Calculated properties

Calculations on the reaction Si-Si + HBr → Si-Br + H-Si of one molecule with one Si-Si bond in SiOₓ (amorphous, x = 1.75, cell formula Si40O70) (at one 2.38 Å bond picked as typical, with the attacked Si bonded to 3 O and 1 Si, and the leaving Si to 3 O and 1 Si at angles of 107°, 108° and 118° to the bond) with r2SCAN+rVV10 (remark: barely checked against measurements; the glass is a bond-switching model; other bonds change too; probably about 0.2 eV too low, to judge by coupled cluster on molecules) yield a reaction barrier measured from the free molecule and the empty glass of 1.48 eV and an E_act with respect to the molecule's most favorable state next to the bond of 1.39 eV.
Calculations on the reaction Si-H + NH3 → Si-NH2 + H2 of one molecule with one Si-H bond in amorphous H12Si108 (a-Si:H, 10 at.% H) (at one 1.5 Å bond picked as typical, with the attacked Si bonded to H at 1.50, Si at 2.35, Si at 2.36 and Si at 2.36 Å, and the leaving H to 1 Si) with r2SCAN+rVV10 (remark: barely checked against measurements; a learned potential made the glass; some cells of the glass have a lower form; probably about 0.2 eV too low, to judge by coupled cluster on molecules; the highest of 2 saddles) yield a reaction barrier measured from the free molecule and the empty glass of 1.56 eV.
Calculations on the reaction Si-C + CH3OH → Si-OCH3 + H-C of one molecule with one Si-C bond in amorphous SiOCN with 11 at.% H (Si40O40N18C10H14 model) (at one 1.98 Å bond picked for a low transition state and for a low product, with the attacked Si bonded to 2 O, 1 N and 1 C, and the leaving C to 2 H and 2 Si at angles of 97°, 109° and 140° to the bond) with r2SCAN on r2SCAN+rVV10 geometries (remark: barely checked against measurements; the glass is a bond-switching model; probably about 0.2 eV too low, to judge by coupled cluster on molecules) yield a reaction barrier measured from the free molecule and the empty glass of 0.78 eV and an E_act with respect to the molecule's most favorable state next to the bond of 0.10 eV.
Calculations on the reaction Ga-O + NH3 → Ga-NH2 + H-O of one molecule with one Ga-O bond in a-Ga2O3 (at one 1.84 Å bond picked as typical, with the attacked Ga bonded to 4 O, and the leaving O to 3 Ga at angles of 114° and 114° to the bond) with r2SCAN+rVV10 (remark: barely checked against measurements; a learned potential made the glass; other bonds change too; probably about 0.2 eV too low, to judge by coupled cluster on molecules; the search is unsure in glasses with a metal; the attacked bond doesn't fully break; includes a lasting rearrangement of the glass) yield a reaction barrier measured from the free molecule and the empty glass of 2.47 eV.